Calculations on Sb diffusion along the (11-22)[1-100] symmetric tilt grain boundary in hcp Ru with RPBE (remark: the same calculation in r2SCAN missed its lab check) yield a migration barrier of the pair of substitutional Sb and a vacancy on Ru sites (along [1-100]) of 2.03 eV and a migration barrier of the pair of substitutional Sb and a vacancy on Ru sites (along [11-2-3]) of 1.69 eV.